First-principles data

orthorhombic Mg4ZnGa2 (Cmcm) was studied in DFT-r2SCAN, where its perceptual lightness L* equals 91, its redness (a*) equals -1, its b* coordinate in CIELAB colour space equals 0.00 and its CIELAB chroma C* equals 1.

Within DFT-r2SCAN, tetragonal Sr2Pd3Zn4Ga (P-4m2) is found to have a perceptual lightness L* of 87, a redness (a*) of -1, a b* coordinate in CIELAB colour space of 9 and a CIELAB chroma C* of 9.

Within DFT-r2SCAN, tetragonal Y2Au2Pb (P42/mnm) is found to have a perceptual lightness L* of 84, a redness (a*) of -1, a b* coordinate in CIELAB colour space of 6 and a CIELAB chroma C* of 6.

rhombohedral KAmS2 (R-3m) was studied in r2SCAN+rVV10, where its perceptual lightness L* equals 54, its redness (a*) equals -5, its b* coordinate in CIELAB colour space equals 5 and its CIELAB chroma C* equals 7.

cubic YMg3 (Pm-3m) was studied in DFT-r2SCAN, where its perceptual lightness L* equals 76, its redness (a*) equals 6, its b* coordinate in CIELAB colour space equals 7 and its CIELAB chroma C* equals 9.

LaAu7Zn5 (Imm2) was studied in DFT-r2SCAN, where its perceptual lightness L* equals 87, its redness (a*) equals -1, its b* coordinate in CIELAB colour space equals 6 and its CIELAB chroma C* equals 6.

tetragonal LaScAg2 (P4/mmm) was studied in DFT-r2SCAN, where its perceptual lightness L* equals 76, its redness (a*) equals 3, its b* coordinate in CIELAB colour space equals -1 and its CIELAB chroma C* equals 3.

Within DFT-r2SCAN, rhombohedral Mg4Ni5Sn6 (R3m) is found to have a perceptual lightness L* of 77, a redness (a*) of -1, a b* coordinate in CIELAB colour space of 4 and a CIELAB chroma C* of 4.